{"compound": "hydroxylated m-HfO₂(001) (7.6 μ-OH per nm²)", "system": "band of the Mo-Cl stretch of Cl bonded to Mo (one mode per cell) at the reacting site after the step O-H* + MoO2Cl2 → O-MoO2Cl* + HCl, 1.1 nm² cell", "method": "rev-vdW-DF2", "remark": "the product may have lower forms", "mean length of the stretching bonds [Å]": 2.371}
{"compound": "α-cristobalite SiO2(101) with 4.9 single silanols per nm²", "system": "band of the antisymmetric Si-O stretch of O bonded to two Si (one mode per cell) at the reacting site before the step O-SiMe3* + [AlMe2(OiPr)]2 → O-Al2Me3(OiPr)2* + SiMe4 (earlier: SiMe3(NMe2) binds at O-H and loses NMe2 as HNMe2), 1.6 nm² cell", "method": "r2SCAN+rVV10", "mean length of the stretching bonds [Å]": 1.626, "Cartesian force constant between the bond's two atoms (along the bond) [eV/Å²]": 25.6}
{"compound": "bare buckled-dimer Si(100)-p(2×2) surface", "system": "band of the Hf-N stretch of N bonded to two C and Hf (mixed with the symmetric Hf-C stretch of CH bonded to two C and Hf; the lower in wavenumber of 2 such; one mode per cell) at the reacting site after the step HfCp(NMe2)3 → Hf(C5H5)(NMe2)2* + NMe2*, 1.2 nm² cell", "method": "PBEsol", "remark": "the product may have lower forms", "mean length of the stretching bonds [Å]": 2.024}
{"compound": "a-Si₃N₄ surface model with NH₂ and NH terminations (areal densities of 4.3 and 4.3 nm⁻², respectively)", "system": "band of the antisymmetric C-H stretch of CH3 bonded to N (the 2nd highest in wavenumber of 3 such; 4 modes per cell) at the reacting site after the step N-H* + Hf(NMe2)4 → N-Hf(NMe2)3* + HNMe2, 1.2 nm² cell", "method": "rev-vdW-DF2", "remark": "one small patch, and a learned potential made the glass; the product may have lower forms", "mean length of the stretching bonds [Å]": 1.105}
{"compound": "(11̄02)-oriented α-Al₂O₃ with a hydroxylated surface (4.1 terminal and 4.1 bridging OH sites/nm²)", "system": "band of the O-H stretch of hydrogen-bonded OH bonded to three Al (4 modes per cell) at the reacting site before the step O-H* + HfCl4 → O-HfCl3* + HCl, 1.2 nm² cell", "method": "rev-vdW-DF2", "mean length of the stretching bonds [Å]": 1.030}
{"compound": "hydroxylated bixbyite In2O3(111), with 3.4 bridging OH per nm²", "system": "band of the antisymmetric Hf-Cl stretch of Cl bonded to Hf (mixed with the antisymmetric In-O stretch of OH bonded to three In; the lower in wavenumber of 2 such; one mode per cell) at the reacting site after the step O-H* + HfCl4 → O-HfCl3* + HCl, 1.8 nm² cell", "method": "rev-vdW-DF2", "remark": "the product may have lower forms", "mean length of the stretching bonds [Å]": 2.435}
{"compound": "pristine Ru(0001) slab", "system": "band of the antisymmetric Ru-O stretch of O bonded to C and three Ru (mixed with the skeletal bend at Ru bonded to O and 9 Ru; 2 modes per cell) at the reacting site before the step OMe* → H2C=O* + H* (earlier: OMe is adsorbed alone), 1.0 nm² cell", "method": "r2SCAN+rVV10", "mean length of the stretching bonds [Å]": 2.148, "Cartesian force constant between the bond's two atoms (along the bond) [eV/Å²]": 5.2, "share of the named motion in the band [%]": 68}
{"compound": "pristine Mo(110) slab", "system": "band of the symmetric Mo-C stretch of CH3 bonded to three Mo (one mode per cell) at the reacting site after the step AlMe3 → AlMe2* + Me*, 1.1 nm² cell", "method": "PBEsol", "remark": "the product may have lower forms", "mean length of the stretching bonds [Å]": 2.303}
{"compound": "amorphous InGaZnO4 with 6.9 OH per nm²", "system": "band of the Mo-O stretch of O bonded to Mo (the lower in wavenumber of 2 such; one mode per cell) at the reacting site after the step O-H* + O-MoO2Cl* → (O)2MoO2* + HCl (earlier: MoO2Cl2 binds at O-H and loses Cl as HCl), 1.2 nm² cell", "method": "PBEsol", "remark": "one small patch, and a learned potential made the glass; the product may have lower forms", "mean length of the stretching bonds [Å]": 1.735}
{"compound": "pristine Cu(100) slab", "system": "band of the antisymmetric N-C stretch of CH3 bonded to N (mixed with the rock of CH3 bonded to N; one mode per cell) at the reacting site after the step SiMe3(NMe2) → SiMe3* + NMe2*, 1.0 nm² cell", "method": "r2SCAN+rVV10", "remark": "the product may have lower forms", "mean length of the stretching bonds [Å]": 1.463, "Cartesian force constant between the bond's two atoms (along the bond) [eV/Å²]": 18.6, "share of the named motion in the band [%]": 64}
{"compound": "pristine Ir(111) slab", "system": "band of the Mo-O stretch of O bonded to Ir and Mo (one mode per cell) at the reacting site after the step MoO2Cl* → MoO2* + Cl* (earlier: MoO2Cl2 dissociates at its bond to Cl), 1.0 nm² cell", "method": "PBEsol", "remark": "the product may have lower forms", "mean length of the stretching bonds [Å]": 1.803}